Calculated properties

SiO₂ (Ibam, #72) was studied in r²SCAN, where its heat of formation equals -3.02 eV atom⁻¹. As measured, SiO2 (low quartz (α-quartz), P3121) has a formation enthalpy of -910.9 kJ/mol (298 K). cubic BN was studied in diffusion Monte Carlo on cohesion (with LDA's fixed nodes), where its DMC atomization energy per atom equals 6.83 eV atom⁻¹. When it is measured, the cohesive energy is 6.8 eV per atom (zincblende). Within HSE06+TS (on r²SCAN+rVV10's structures), AsSe2 (P21) (scheme: MBD, parts: chains) is found to have a TS-corrected HSE06 chain–chain binding energy E_bind of 178 meV/Å. GeIrF8 (Pc) was studied in r²SCAN+rVV10, where its mass per unit volume equals 5.79 g/cc, its signed distance to the hull of all other phases (positive above) equals 3 meV per atom and its cohesive energy equals 3.96 eV atom⁻¹.